Computed values

We ran BEEF-vdW on Co$_{2}$Ni in No. 227 (constrained to the RhCo$_{2}$ lattice) and found that its stiffness matrix element C44 is 68.94 GPa, its maximum atom-resolved spin moment is 1.801 Bohr magnetons, its VRH Poisson's ratio is 0.298, its speed of sound (longitudinal, polycrystalline) is 5.149 km/s, its transverse sound velocity v$_{t}$ of the polycrystalline aggregate is 2.760 km/s and its Debye temperature derived from elastic moduli is 396.4 K.